Computed values

* (112̄0)-oriented GdN₃Y₂ surface in P3̄m1, 5.2 Å film: DFT-PBEsol average nearest-neighbour interatomic distance 2.355 Å, height difference between the highest and lowest nuclei in the film 3.337 Å, minimum nearest-neighbour distance 2.332 Å
* cubic Laves phase HfZn₂, V_{Zn}⁰ center, 24-atom cell, Zn-rich: DFT-PBEsol (remark: doubtful: it includes the strain energy of another functional's geometry) defect formation enthalpy ΔHf 2.4 eV
* GeN₄Si₂ in R3m, In_{Si} center (6-fold site), 1 in 8: DFT-r2SCAN cell spin magnetic moment 1 μB, highest spin moment of any atom 0.163 μB
* PtS₃SeSn in P3m1, under -0.8% of biaxial strain in the (0001) plane (on the ordered crystal's own axes): PBE+D3(BJ) a 3.618 Å, c 11.13 Å
* (0 0 1)-oriented MoSi2-type Ni₂Ta surface, 15.6 Å film: DFT-PBEsol calculated E_gap 0.0 eV
* SnSiO4 in Cmmm: DFT (LDA) compression modulus 258 GPa
* (112̄0)-oriented GeMgN₂ surface in R3m, 4.8 Å film: DFT-PBEsol average nearest-neighbour interatomic distance 1.840 Å, height difference between the highest and lowest nuclei in the film 3.558 Å, minimum nearest-neighbour distance 1.730 Å
* (0 0 1)-oriented MnP-type NiSi surface in Pnma, 14.1 Å film: DFT-PBE average nearest-neighbour interatomic distance 2.287 Å, height difference between the highest and lowest nuclei in the film 12.82 Å, minimum nearest-neighbour distance 2.266 Å
* (0001)-oriented α-quartz O₂Si surface, 9.1 Å film: SevenNet-0 (machine-learned potential) surface energy per unit area 2.2 J/m2 [observed: O2Si (quartz, P3121): mean surface energy = 0.78 J/m² (powder)]
* AlAs₂In₃P₂ in Pm: DFT-PBEsol cell volume per atom 25 Å^3/atom
* As₂Br₂TiZr in P2/m, two-dimensional crystal, 2 layers: PBE+D3(BJ) average nearest-neighbour interatomic distance 2.587 Å, thickness between the outermost atoms 9.579 Å, avg. interlayer spacing 6.189 Å
* C₂MoSi in P3m1, Ga_{Si} center (site 2 of 2), 1 in 8: PET-OMat-S (machine-learned potential) substitutional energy 1.5 eV